Calculated properties

[r²SCAN+rVV10] K2GeMoN4 (I-4): reciprocal of the direction-averaged inverse hole effective mass = 1.399 m0
[PET-OMat-S (machine-learned potential)] potassium tin tribromide (KSnBr3) (R3c): c44 = 6.98 GPa, highest zone-center phonon frequency of the computed cell = 156.2 cm⁻¹, ν (Hill average) = 0.147, longitudinal acoustic velocity (polycrystalline average) = 1.905 km/s, polycrystalline transverse sound velocity = 1.225 km/s, θ_D from elastic constants = 117.7 K
[GFN1-xTB (tight binding)] MnP-type NiSi (Pnma), +2% uniaxial strain along [100], other dimensions held (remark: doubtful: it relaxed to a cell whose proportions differ from the given one's by over 8%): strain energy = 2.601 meV/atom, uniaxial stress σ (positive in tension) = 2.956 GPa
[PBEsol] KIrSe2 (P-3m1): V/N = 22.7 Å^3/atom
[r2SCAN] Mo2H (I41/amd): enthalpy of formation = 0.14 eV per atom
[LDA] Al3BN2P2 (P-4m2), biaxially strained by +0.8% in the (001) plane: strain energy = 1.168 meV/atom, average in-plane stress (tensile positive) = 1.853 GPa
[PET-OMat-S (machine-learned potential)] Ta3Ru (P4/mmm) (remark: without LO-TO splitting): highest phonon wavenumber at q = 0 (without LO–TO splitting) = 194 cm⁻¹
[QSGW] ilmenite-type zinc metagermanate (R-3): calculated band-gap energy = 6.07 eV